Calculations on a Ga atom (neighbours O at 1.78, 1.84, 1.85 and 1.86 Å; nearest metal Ga at 2.80 Å; 2.35 Å from the defect) at an O vacancy (charge +2; the missing O was bonded to 3 Ga; nearest metals Ga at 2.2 Å, Ga at 2.4 Å, Ga at 2.7 Å, Ga at 3.4 Å and Ga at 3.5 Å) in Ga₂O₃ in the amorphous phase with r²SCAN ΔSCF (remark: not checked against measurements; a learned potential made the glass; without the cell's charged background, about 0.2 eV higher per unit of positive charge) yield a core-level Ga 2p binding-energy shift (relative to its element's mean in the defect-free film) of 0.19 eV.

With r²SCAN ΔSCF, we obtain for a metal with a share of the trapped electrons at interstitial H (charge -1; with two electrons trapped on metals) in amorphous InGaZnO4 of low density (5.24 g/cm³) (remark: not checked against measurements; a learned potential made the glass; without the cell's charged background, about 0.2 eV higher per unit of positive charge; most sites include a lasting rearrangement of the glass; most sites are probably less stable than at charge +1) a core-level Ga 2p binding-energy shift (relative to its element's mean in the defect-free film, mean over 10 sites where that is Ga) of -0.35 eV, a core-level Ga 2p binding-energy shift (relative to its element's mean in the defect-free film, lowest of 10 sites where that is Ga) of -0.73 eV and a core-level Ga 2p binding-energy shift (relative to its element's mean in the defect-free film, highest of 10 sites where that is Ga) of -0.13 eV.